Q: What does DFT-HSE06 give for Y2CdMgAs2O2 [P-4m2]?
A: The volume is 18.6 Å³ per atom.

Task: estimate the HSE06+D3(BJ) result for a 2D sheet of Mn1 S6 Ta2 [No. 12] (layer count 1).
Answer: density of states within about 0.2 eV of the Fermi level 0.121 states/eV per atom, spin polarisation near the Fermi level -91.59 % and largest spin moment on one atom 2.125 μB

Task: estimate the PET-OMat-S (machine-learned potential) result for Ge5 Pb1 Se6 [No. 189].
Answer: shear modulus (Hill average) 17.18 GPa, Young's modulus (Hill average) 45.62 GPa, highest zone-centre vibration of the computed cell 163.2 cm⁻¹, Poisson's ratio (Hill average) 0.328, longitudinal speed of sound in a polycrystal 3.350 km/s and transverse speed of sound in a polycrystal 1.695 km/s

Q: What does DFT-PBEsol give for the (100) facet of Au1 Co2 Hf2 [No. 127] (slab thickness = 3.5 Å)?
A: The work function is 3.92 eV.

Q: What does DFT-r2SCAN give for the (11-20) facet of Ag1 Lu1 Sn1 [No. 186] (slab thickness = 9.2 Å)?
A: The mean distance to the nearest neighbour is 2.800 Å, the distance between the film's outermost nuclei is 7.311 Å and the shortest distance between two atoms is 2.715 Å.

Task: estimate the optB88-vdW result for a mercury substitutional on silver in Ag1 Mg1 Sc4 Zn2 [No. 166] (doped with 14.3% mercury).
Answer: density of states within about 0.4 eV of the Fermi level 0.970 states/eV per atom

Q: What does DFT (LDA) give for a neutral arsenic vacancy (site 4 of 5) in ordered AlP0.125As0.625Sb0.25 [No. 8] (supercell size: 32 atoms) (remark: doubtful)?
A: The net spin moment of the cell is 0.111 μB and the largest spin moment on one atom is 0.011 μB.

Task: estimate the DFT-HSE06 result for S2 Sc3 Sn1 [No. 12].
Answer: density of states within about 0.4 eV of the Fermi level 0.472 states/eV per atom

Q: What does rVV10 give for Cl substituting for Se (6-fold site) in As8Se3 [R-3m] (1 in 12)?
A: The substitution energy is -0.37 eV.

Task: estimate the DFT-HSE06 result for Al5 Cu1 Ni6 [No. 12].
Answer: density of states within about 0.4 eV of the Fermi level 0.373 states/eV per atom

Task: estimate the DFT-PBEsol result for Al3 Co1 Ni1 Rh1 [No. 99].
Answer: elastic constant C13 154.1 GPa, elastic constant C33 257.5 GPa, elastic constant C44 131.2 GPa, largest spin moment on one atom 0.414 μB, Poisson's ratio (Hill average) 0.285 and longitudinal speed of sound in a polycrystal 6.777 km/s

Task: estimate the TM result for the (100) facet of Ni1 Pt2 Zn1 [No. 139] (slab thickness = 3.9 Å).
Answer: work function 5.10 eV

Task: estimate the DFT-HSE06 result for a neutral aluminum vacancy (site 1 of 3) in ordered Ga0.625Al0.375P0.25As0.75 [No. 6] (supercell size: 32 atoms).
Answer: calculated gap between filled and empty levels 0.000 eV and largest spin moment on one atom 0.303 μB

Task: estimate the DFT-PBEsol result for C1 Ge3 Y5 [No. 193].
Answer: density of states within about 0.4 eV of the Fermi level 0.574 states/eV per atom

Task: estimate the DFT-r2SCAN result for a cadmium substitutional on zinc (site 4 of 4) in Mg1 O3 Zn2 [No. 6] (substituted fraction x = 1/16).
Answer: lattice constant a 5.581 Å, lattice constant b 3.246 Å, lattice constant c 7.923 Å, mean distance from the doped site to its 4 nearest neighbours 2.167 Å and change in volume per atom 1.379 %

Q: What does DFT-HSE06 give for the (110) facet of Al3 Cu4 W1 [No. 123] (slab thickness = 5.8 Å)?
A: The calculated band gap is 0.00 eV.

Task: estimate the DFT-HSE06 result for a neutral O vacancy (site 3 of 4) in Mg2V2O7 [C2/c] (44-atom cell) (remark: doubtful: the result may have an error that comes from the set-up or the analysis).
Answer: largest spin moment on one atom 1.161 μB

Task: estimate the PET-OMat-S (machine-learned potential) result for TiCo2Al2 [R3m].
Answer: volume 13.4 Å³ per atom

Task: estimate the vdW-DF result for an arsenic substitutional on ruthenium in Al3 Ru2 [No. 139] (doped with 25% arsenic).
Answer: density of states within about 0.4 eV of the Fermi level 0.259 states/eV per atom

Q: What does DFT-PBEsol give for CoPd3Zr2Si4 [C222]?
A: The calculated band gap is 0.00 eV.

Q: What does DFT-HSE06 give for a platinum substitutional on silver in Ag1 Cu1 La2 [No. 31] (substituted fraction x = 1/8)?
A: The density of states within about 0.4 eV of the Fermi level is 0.689 states/eV per atom.

Q: What does DFT-HSE06 give for a zinc substitutional on germanium in Cu2 Ge1 O4 [No. 15] (substituted fraction x = 1/4) (remark: doubtful)?
A: The calculated widest gap near the Fermi level is 1.333 eV.

Task: estimate the PET-MAD-S 1.6 (machine-learned potential) result for ordered FrNa0.5Li1.5P [No. 6].
Answer: transverse speed of sound in a polycrystal 1.581 km/s and elastic Debye temperature 174.5 K

Q: What does DFT-r2SCAN give for a mercury substitutional on gallium (site 1 of 2) in monoclinic Ga2S3 [No. 9] (substituted fraction x = 1/16)?
A: The calculated widest gap near the Fermi level is 2.079 eV and the calculated gap between filled and empty levels is 0.067 eV.
As measured, undoped Ga2S3 (Cc) has a band gap of 3.2 eV.